Crystal  System  Functional  Remark  Quadrupole coupling C_Q of ⁷¹Ga [MHz]
reduced-density amorphous InGaZnO$_4$ (ρ = 5.53 g cm⁻³)  Ga atom (bonded to 4 O; 3.12 Å from the defect) at interstitial H (charge +1; as a hydroxyl; nearest metals Ga at 2.4 Å, Ga at 2.6 Å, Zn at 2.6 Å, Zn at 2.9 Å and Ga at 3.0 Å)  LAK on r2SCAN geometries  such values missed their lab check; a learned potential made the glass  14.6